Calculated properties

compound; symmetry; system; method; result
CaPbSSe; R3m; -; r²SCAN; "lowest optical phonon at the zone centre (negative if imaginary) 62.00 cm⁻¹; mean lattice thermal conductivity at 300 K 1.816 W/(m K); lattice thermal conductivity across the c axis at 300 K 1.843 W/(m K); lattice thermal conductivity along the c axis at 300 K 1.762 W/(m K); mean lattice thermal conductivity at 300 K with a single isotope of each element 1.825 W/(m K)"
ScCo₂BSi; I4mm; -; PBEsol; "lowest optical phonon at the zone centre (negative if imaginary) 215.4 cm⁻¹; resistivity from phonons at 300 K (in the basal plane) 13.60 μΩ cm; resistivity from phonons at 300 K (along c) 6.384 μΩ cm; electron-phonon coupling constant λ 0.213; electrons' mean free path at 300 K 11.47 nm"
Au₂AgZn; Fm3̄m; at 16 gigapascals; r²SCAN; lowest optical phonon at the zone centre (negative if imaginary) 112.2 cm⁻¹
Hf3TiP4; P3m1; at 2.5 GPa; MACE-MPA-0 (machine-learned potential); lowest optical phonon at the zone centre (negative if imaginary) 78.67 cm⁻¹